DFT results

With rev-vdW-DF2, we obtain for HfH(cyclo[CCHCHCHCH])Cp(NH)Cl adsorbed on Hf/N-terminated HfN(100) (remark: some starts fell apart, so it may be short-lived) a shortest Hf-N distance (adsorbate Hf, surface N) of 2.60 Å, a shortest bond from adsorbate Hf to surface Hf of 3.34 Å, a shortest C-Hf distance (adsorbate C, surface Hf) of 2.31 Å, a shortest Cl-Hf distance (adsorbate Cl, surface Hf) of 2.53 Å, a shortest H-Hf distance (adsorbate H, surface Hf) of 2.01 Å and a shortest N-Hf distance (adsorbate N, surface Hf) of 2.07 Å.